Simulation summary

Formula  Symmetry  Case  Theory  Remark  Result
4H-carborundum  -  pair made of vanadium replacing Si and interstitial C, 4H polytype, charge +2, spin 1/2, on the quasi-cubic site of Si, about Cs symmetry, nucleus: Si with 4 C at 1.87 to 1.88 Å, 3.27 Å from the atom with the most spin, mean of 2 alike  r2SCAN on HSE06 geometries  -  integrated spin magnetization in the atom's Voronoi volume 0.009 electrons
non-crystalline In–Ga–Zn oxide with [In]:[Ga]:[Zn] = 2:1:3  -  Zn atom (bonded to 4 O; 3.73 Å from the defect) at interstitial H (charge -1; as a hydroxyl; nearest metals Zn at 2.2 Å, In at 2.4 Å, In at 2.6 Å, Zn at 2.7 Å and Zn at 2.8 Å)  HSE06 on r2SCAN geometries  such values missed their lab check; a learned potential made the glass; it may ionize in a larger cell; metals trap two of the electrons, and in HSE06 such forms are almost never as stable as charge +1  C_Q (e²qQ/h) of ⁶⁷Zn -26.1 MHz
TiN  Fm-3m  cleavage through a sheet of Cr on Ti sites in the (100) plane, 2.79 Cr per nm² or 1 per 4 primitive cells of the plane, neutral cell, cut between atomic planes 2.12 Å apart, with Ti and N outermost on both sides  r²SCAN  not checked against measurements  change in relaxed cleavage energy per chromium atom (energy of segregation from the crystal to the cleaved surface, negative means embrittlement) -0.16 eV; relative change in relaxed work of separation with respect to the pure crystal -2.4 %; Griffith work of fracture after relaxation (both fracture surfaces together) 2.89 J m⁻²
clean GaP(110) surface  -  reaction H2Se(g) → SeH* + H* (dissociative adsorption; SeH goes to the Ga atom and H to the P atom) at two bonded surface atoms (bare Ga and bare P), periodic cell with a 1.25 nm² cross section  transition-state theory on r2SCAN+rVV10  this method missed its lab check on barriers  log10 of the pseudo-first-order rate constant (s⁻¹) for reaction of a free site with the gas at 1 Torr and 400 °C 4.4; log10 of the pseudo-first-order rate constant (s⁻¹) for reaction of a free site with the gas at 1 Torr and 550 °C 4.1; log10 of the pseudo-first-order rate constant (s⁻¹) for reaction of a free site with the gas at 1 Torr and 700 °C 3.9; common logarithm of the rate coefficient in s⁻¹ for reaction from the adsorbed state at T = 400 °C 8.4; common logarithm of the rate coefficient in s⁻¹ for reaction from the adsorbed state at T = 550 °C 9.3; common logarithm of the rate coefficient in s⁻¹ for reaction from the adsorbed state at T = 700 °C 10.0
non-crystalline In–Ga–Zn oxide with [In]:[Ga]:[Zn] = 1:1:4  -  O atom (bonded to 4 Zn at 1.89 to 2.41 Å), quenched sample no. 6, free of defects  r²SCAN  such values missed their lab check; a learned potential made the glass  ¹⁷O quadrupolar coupling constant C_Q 2.01 MHz; asymmetry parameter of the nuclear quadrupole interaction 0.37
reaction Ir(CH2CHCHCH2)(Cp)* → Ir(CH2CHCHCH2)* + (Cp)* on Ir(211) precovered with 7.7 CO per nm²  -  simulation cell of 1.82 nm² in the surface plane  harmonic transition-state theory on optB88-vdW//rev-vdW-DF2  the same calculation in rev-vdW-DF2 missed its lab check on clean surfaces' barriers; the barrier may be too high, as the path starts above the reactants' lowest state; DFT didn't follow the whole path; may be too fast, as any rise to the separated fragments isn't counted  log₁₀ of the forward rate constant kf (s⁻¹) at 200 °C -8.9; log₁₀ of the forward rate constant kf (s⁻¹) at 300 °C -5.2; log₁₀ of the forward rate constant kf (s⁻¹) at 400 °C -2.6; decadic logarithm of the reactive sticking coefficient at 300 °C in the absence of blocking by the layer -0.1
ordered Mg0.5Zn0.5Se  P-4m2  Bi replacing Zn (Bi_{Zn}), chemically ordered alloy  r2SCAN+rVV10  -  no. of unpaired e⁻ (charge +1) 0.0; no. of unpaired e⁻ (charge 0) 1; no. of unpaired e⁻ (charge -1) 0.0
cleavage of the Ge–Si bond by aqueous F⁻ in the GeH2F-SiH3 cluster model of SiGe  -  extra explicit waters: 3, etchant: 1 M, mechanism: associative, path: alternative to the lowest found  DLPNO-CCSD(T)/CBS//B3LYP-D4 plus ωB97M-V/SMD solvation  this method missed its lab check; rough, as a constrained structure stands in for a saddle; ωB97M-V's barriers for Ge and SiGe are far above those from measured etch rates  Gibbs free energy barrier at 25 °C (largest rise from the reactants or any preceding minimum) 159.1 kJ mol⁻¹
O vacancy with added Cl near the Al2O3/As-terminated In0.5Ga0.5As(001) interface  -  in amorphous Al2O3, 1.0 Å from interface 1, where the upper (001) face of In0.5Ga0.5As, terminated by As, meets Al2O3  HSE06  one site in one model  integrated spin density in charge state 0 1 μB; distance from the Cl atom to its nearest bonded neighbor, Al, in the 0 charge state 2.199 Å; Q(Cl) from IAO analysis, charge state 0 -0.17 e; largest Hirshfeld-projected spin on any one atom, an Al atom, charge state 0 0.30 μB
Ga-Zn-O in the amorphous phase (Ga:Zn at. ratio 5:1)  -  O atom (neighbours Ga at 1.80 Å (which has 3 O), Ga at 1.82 Å (4 O); 3.53 Å from the defect) at an O vacancy holding one H (charge 0; as H on metal; the missing O was bonded to 3 Ga; nearest metals Ga at 1.8 Å, Ga at 1.9 Å, Ga at 2.5 Å, Ga at 3.0 Å and Zn at 3.0 Å)  r²SCAN  a learned potential made the glass; this form is never the stable one in HSE06  local s spin magnetization inside the PAW sphere 0.005 electrons; p spin population ρp inside the atom's PAW sphere 0.147 electrons
Ge(100)-2×1 surface saturated with H–Ge–Ge–OH dimers, all oriented the same way within a row  -  Cl atom (no bond to the surface; accepting an H bond from O) of reacted Cl2 (split into Cl (on Ge) and Cl (with no bond to the surface)), areal coverage of 0.78 per square nanometer  r2SCAN+rVV10  other products may be lower  H···A hydrogen-bond length (accepted from O) 2.39 Å; height relative to the topmost heavy atom of the surface before adsorption 0.5 Å
reaction Sc(Me-amd)Cp2(g) + 27/5 Al(CH3CH(CH2)CH3)3(g) → Al3Sc(s) + 12/5 AlCp(g) + 81/5 CH3C(CH2)CH3(g) + 2 HCN(g) + 53/5 H2(g)  -  Me-amd: N,N'-dimethylacetamidinate  CCSD(T) with measured sublimation enthalpies and rev-vdW-DF2's formation energy of the solid  -  ΔH_rxn(298 K) 17.76 eV